Calculated properties

Within HSE06 + spin-orbit coupling, In0.125Al0.6875Ga0.1875N/In0.25Ga0.75N on In0.1875Ga0.8125N(0001) is found to have a conduction band offset Ec(In0.25Ga0.75N) − Ec(In0.125Al0.6875Ga0.1875N) of -0.963 eV and a calculated energy gap of In0.25Ga0.75N of 2.28 eV.

Within HSE06 + spin-orbit coupling, In0.4375Ga0.5625As/Al0.25Ga0.75As0.625Sb0.375 on GaAs(001) is found to have a conduction band offset Ec(Al0.25Ga0.75As0.625Sb0.375) − Ec(In0.4375Ga0.5625As) of 0.664 eV, a valence band offset Ev(In0.4375Ga0.5625As) − Ev(Al0.25Ga0.75As0.625Sb0.375) of -0.269 eV, a calculated energy gap of In0.4375Ga0.5625As of 0.784 eV and a calculated energy gap of Al0.25Ga0.75As0.625Sb0.375 of 1.18 eV.